[r2SCAN] wurtzite gallium nitride [P6_3mc, no. 186], fluorine–silicon defect pair (F_i–Si_Ga), charge 0, Cs symmetry, local vibrational mode: the 7th highest of 10 found about its light atoms, shared by the defect's F and Si, in a phonon gap (remark: its lab check passed, but had no case like this; further local modes may be missing): harmonic wavenumber = 421 cm-1, harmonic wavenumber (³⁰Si in place of ²⁸Si at the defect's Si) = 418 cm-1, harmonic wavenumber (¹⁵N in place of ¹⁴N at an N 1.84 Å from the defect's Si) = 419 cm-1
[r²SCAN+rVV10] OH-terminated α-cristobalite SiO2(101) with 4.9 single Si-OH groups per nm², band of the O-H stretch of OH bonded to Si (2 modes per cell) at the reacting site after the step Ga-O-H* + HfCl4 → Ga-O-HfCl3* + HCl (earlier: GaMe3 binds at O-H and loses Me as CH4, then H2O replaces the grafted group's Me with OH, releasing CH4 (twice)), 1.6 nm² cell (remark: such values missed their lab check in r2SCAN+rVV10; the product may have lower forms): harmonic wavenumber (intensity-weighted mean) = 3810 cm-1, anharmonic wavenumber (Morse estimate) = 3624 cm-1, harmonic wavenumber with D in place of H = 2775 cm-1
[rev-vdW-DF2] (0001) surface of β-Si3N4 bearing 6.0 NH2 and 6.0 NH per square nanometer, band of the symmetric N-H stretch of weakly hydrogen-bonded NH2 bonded to Hf and Si (one mode per cell) at the reacting site after the step N-H* + HfBr4 → N-HfBr3* + HBr, 1.5 nm² cell (remark: such values missed their lab check in r2SCAN+rVV10; the product may have lower forms): harmonic wavenumber = 3320 cm-1
[r²SCAN+rVV10] OH-terminated amorphous HfO2 (6.7 OH nm⁻²), gain peak (mostly the symmetric C-H stretch of CH3 bonded to Si) in the infrared difference spectrum (after less before, reacting groups only, field normal to the surface, 20 cm-1 line width) of the step O-H* + SiMe3(NMe2) → O-SiMe3* + HNMe2, 1.2 nm² cell (remark: such values missed their lab check in r2SCAN+rVV10; one small patch, and a learned potential made the glass; the product may have lower forms): harmonic wavenumber = 3007 cm-1
[r²SCAN+rVV10] clean (110) surface of molybdenum, gain peak (mostly the symmetric stretch of H bonded to Mo and Si) in the infrared difference spectrum (after less before, reacting groups only, field normal to the surface, 20 cm-1 line width) of the step SiH3* → SiH2* + H* (earlier: SiH4 dissociates at its bond to H), 1.1 nm² cell (remark: such values missed their lab check in r2SCAN+rVV10; the product may have lower forms): harmonic wavenumber = 1568 cm-1
[r²SCAN+rVV10] OH-terminated amorphous InGaZnO4 (6.9 OH nm⁻²), band of the bend of OH bonded to Ga and In (one mode per cell) at the reacting site after the step O-HfCl3* + H2O → O-HfCl2(OH)* + HCl (earlier: HfCl4 binds at O-H and loses Cl as HCl), 1.2 nm² cell (remark: such values missed their lab check in r2SCAN+rVV10; one small patch, and a learned potential made the glass; other bonds also changed, which the equation doesn't show; the product may have lower forms): harmonic wavenumber = 961 cm-1, harmonic wavenumber with D in place of H = 719 cm-1
[HSE06 at r²SCAN's lattice] bixbyite indium oxide, oxygen–molybdenum defect pair (O_i–Mo_In), charge 0, C1 symmetry, local vibrational mode: the 2nd highest of 6 (remark: its lab check passed, but had no case like this): harmonic wavenumber = 713 cm-1
[rev-vdW-DF2] clean Si(001)-2×1, band of the bend of SiH bonded to Ge and two Si (2 modes per cell) at the reacting site after the step SiH3Cl(g) → SiH2Cl* + H* (at the two atoms of one dimer (bare Si and bare Ge)), 2.4 nm² cell (remark: the product may have lower forms): harmonic wavenumber (intensity-weighted mean) = 579 cm-1
[PBEsol] clean (111) surface of iridium, band of the rock of CH3 bonded to N (the 2nd highest in wavenumber of 3 such; one mode per cell) at the reacting site after the step SiMe3* → SiMe2* + Me* (earlier: SiMe3(NMe2) dissociates at its bond to NMe2), 1.0 nm² cell (remark: such values missed their lab check in r2SCAN+rVV10; the product may have lower forms): harmonic wavenumber = 1075 cm-1